Simulation summary

* BaVO3 [Cmmm]: r2SCAN density 6.500 g/cm³, mean distance to the nearest neighbour 2.123 Å, lattice constant a 5.551 Å, lattice constant b 5.552 Å, lattice constant c 3.917 Å, mean distance from the Ba site to its 8 nearest neighbours 2.773 Å
* FeCu2Al4 [I4/mmm]: r2SCAN density 5.039 g/cm³, mean distance to the nearest neighbour 2.443 Å, lattice constant a 4.049 Å, lattice constant c 11.69 Å, shortest distance from Cu to another atom 2.509 Å
* Cd₅ZnS₂Te₄ [P3m1]: PBEsol density 5.569 g/cm³, mean distance to the nearest neighbour 2.617 Å, lattice constant a 4.379 Å, lattice constant c 21.58 Å, mean distance from the Zn site to its first shell of neighbours 2.326 Å
* Al₆PSb₅ [Pmmm]: PBEsol density 5.369 g/cm³, mean distance to the nearest neighbour 2.873 Å, lattice constant a 3.256 Å, lattice constant b 7.105 Å, lattice constant c 10.72 Å, mean distance from the Al site to its first shell of neighbours 3.084 Å
* Ta₂TiGeC₄ [R3m]: r2SCAN density 10.17 g/cm³, mean distance to the nearest neighbour 2.175 Å, lattice constant a 3.120 Å, lattice constant c 30.82 Å, mean distance from the Ge site to its 6 nearest neighbours 2.214 Å
* UNi2In [Fm-3m], +2.4% biaxial strain in the (001) plane: r2SCAN density 11.46 g/cm³, mean distance to the nearest neighbour 2.808 Å, shortest distance from Ni to its first shell of neighbours 2.808 Å, longest distance from Ni to its first shell of neighbours 2.808 Å, strain normal to the (001) plane -1.893 %
* Ti₃Ni₂O₈ [C2/m]: r2SCAN density 4.697 g/cm³, mean distance to the nearest neighbour 1.935 Å, lattice constant a 9.338 Å, lattice constant b 5.893 Å, lattice constant c 5.011 Å, β of the conventional cell 94.23 °
* InAlPBi [P3m1]: r2SCAN density 5.519 g/cm³, mean distance to the nearest neighbour 2.516 Å, lattice constant a 4.323 Å, lattice constant c 7.098 Å, mean distance from the Bi site to its 4 nearest neighbours 2.748 Å
* Ni2Ge [P63/mmc]: r2SCAN density 9.134 g/cm³, mean distance to the nearest neighbour 2.371 Å, lattice constant a 3.980 Å, lattice constant c 5.035 Å, mean distance from the Ni site to its first shell of neighbours 2.565 Å; vs lab value: a = 3.934, c = 5.056 Å (B8_1)
* MoHf₄S₈Te₂ [P3m1]: rVV10 density 6.250 g/cm³, mean distance to the nearest neighbour 2.588 Å, lattice constant a 3.653 Å, lattice constant c 30.38 Å, mean distance from the Mo site to its 3 nearest neighbours 2.465 Å
* CSe₂ [P4₂/mnm]: HSE06+D3 density 2.638 g/cm³, mean distance to the nearest neighbour 1.686 Å, lattice constant a 5.794 Å, lattice constant c 6.374 Å, mean distance from the Se site to its first shell of neighbours 1.686 Å
* Mn₂LaSr₂O₇ [I4mm], spins antiparallel between neighbouring (110) planes: r2SCAN density 5.974 g/cm³, mean distance to the nearest neighbour 2.090 Å
* Nb2N [P42/mnm]: r2SCAN density 8.080 g/cm³, mean distance to the nearest neighbour 2.098 Å, lattice constant a 5.156 Å, lattice constant c 3.089 Å, mean distance from the Nb site to its 3 nearest neighbours 2.157 Å; vs lab value: Nb2N (hexagonal close-packed, P63/mmc): density = 8.08 g/cm³ (pycnometry)
* Ca2MgCu4Ga3 [P-4m2]: r2SCAN density 5.217 g/cm³, mean distance to the nearest neighbour 2.604 Å, lattice constant a 4.179 Å, lattice constant c 10.35 Å, mean distance from the Cu site to its first shell of neighbours 2.496 Å
* SnFeTi [P6₃/mmc]: PBEsol density 8.168 g/cm³, mean distance to the nearest neighbour 2.592 Å, lattice constant a 4.405 Å, lattice constant c 5.381 Å, mean distance from the Sn site to its 11 nearest neighbours 2.752 Å
* PtCo₂La₆ [P3̄1m]: r2SCAN density 6.368 g/cm³, mean distance to the nearest neighbour 2.781 Å, lattice constant a 7.162 Å, lattice constant c 6.729 Å, mean distance from the Pt site to its 6 nearest neighbours 2.924 Å
* ZrVSe4 [P2/m]: r²SCAN+rVV10 density 5.518 g/cm³, mean distance to the nearest neighbour 2.569 Å, lattice constant a 6.088 Å, lattice constant b 3.614 Å, lattice constant c 6.266 Å, β of the conventional cell 90.13 °
* MnTaV₆ [Cmmm]: r2SCAN density 8.321 g/cm³, mean distance to the nearest neighbour 2.556 Å, lattice constant a 6.090 Å, lattice constant b 11.93 Å, lattice constant c 2.976 Å, mean distance from the Ta site to its 8 nearest neighbours 2.667 Å
* CuBaPSe₄ [I4̄]: r2SCAN density 4.335 g/cm³, mean distance to the nearest neighbour 2.409 Å, lattice constant a 7.223 Å, lattice constant c 8.043 Å, mean distance from the Se site to its 2 nearest neighbours 2.313 Å
* In₂CaSb [P4/mmm]: r2SCAN density 5.988 g/cm³
* Mn3FePt4 [P2/m]: PBEsol density 14.82 g/cm³, mean distance to the nearest neighbour 2.661 Å, lattice constant a 4.556 Å, lattice constant b 2.795 Å, lattice constant c 9.092 Å, β of the conventional cell 104.3 °
* Zn₅AgIr₂ [I4/mmm]: PBEsol density 12.33 g/cm³, mean distance to the nearest neighbour 2.672 Å, lattice constant a 5.473 Å, lattice constant c 7.369 Å, mean distance from the Ag site to its 12 nearest neighbours 2.693 Å
* BiBr3 [R-3]: HSE06+D3 density 4.982 g/cm³, mean distance to the nearest neighbour 2.859 Å, lattice constant a 7.226 Å, lattice constant c 19.84 Å, mean distance from the Bi site to its 6 nearest neighbours 2.872 Å; vs lab value: BiBr3 (P21/c): density = 5720 kg/m³ (298 K)
* SrSiVSbO8 [P3]: PBEsol density 4.453 g/cm³, mean distance to the nearest neighbour 1.831 Å, lattice constant a 5.083 Å, lattice constant c 6.940 Å, mean distance from the Sb site to its 4 nearest neighbours 1.883 Å